DFT results

Bi2InO4F (C2/m) ((001) plane strained biaxially by +0.8%) was studied in PBEsol+D3(BJ), where its V/N equals 14 Å³ per atom.